First-principles data

formula & space group & case & functional & result \\
\hline
monoclinic GaAlO3 & C2/m & (001) surface, 16.7 Å film & DFT (PBEsol) & γ$_{surf}$ 1.32 J m⁻² \\
HfTiSi4 & P2/c & - & DFT (PBEsol) & smallest interatomic separation 2.507 Å \\
SrCu$_2$O$_3$ & No. 59 & - & DFT (PBEsol) & enthalpy of formation -1.34 eV atom⁻¹ \\
RhPtCu$_6$ & No. 187 & - & DFT (PBEsol) & electronic density of states near the Fermi level (within about 0.4 eV) 0.612 states/eV per atom \\
Ni$_4$As$_3$Se$_5$ & No. 146 & aluminum incorporated on the nickel sublattice (next to 3 As and 3 Se), 1 out of 8 & DFT (PBEsol) & substitution energy 0.04 eV \\
Fe2PdPtNi4 & Pmm2 & - & DFT-LDA & total magnetic moment per atom 1.17 μB per atom \\
In5Ga2P7 & Cm & Pb substituting for In (site 3 of 3), 1 in 10 & DFT (PBEsol) & lattice parameter along the a axis 7.092 Å; unit cell dimension b 28.58 Å; length of lattice vector c 4.078 Å; mean dopant–neighbour distance over the 4 closest atoms 2.690 Å; atomic volume change ΔΩ/Ω$_0$ 1.702 % \\
Ge$_2$TeSe & No. 26 & - & vdW-DF-cx & hole effective mass (harmonic mean over directions) 0.274 m₀ \\